Computed values

wurtzite ZnO(0001) hydroxylated with 5.6 bridging OH per nm², after substitution of 1.8 OH per nm² by F, surface unit cell of 1.08 nm² | r²SCAN+rVV10 (remark: the polar slab has an unscreened field) | E_VBM − E_vac for the upper half of the slab: -5.05 eV | local LUMO energy in the slab's upper half (vacuum level as zero): -3.44 eV